First-principles data

At the CCSD(T) with measured sublimation enthalpies level, the reaction Mo((CH3)3CN)2Cl2(g) → Mo(s) + 2 CH3C(CH2)CH3(g) + N2(g) + 2 HCl(g) shows a reaction enthalpy ΔH at T = 298 K of 1.45 eV. At the ωB97M(2) with measured sublimation enthalpies level, the reaction Ru(acac)2(CO)2(g) + 2 BH3(g) → Ru(s) + 2 BH2OC(CH3)(CHC(CH3)(O))(g) + 1/2 C2H4(g) + CO2(g) (acac: acetylacetonate) (remark: the same calculation in ωB97M-V missed its lab check) shows a reaction enthalpy ΔH at T = 298 K of -3.60 eV.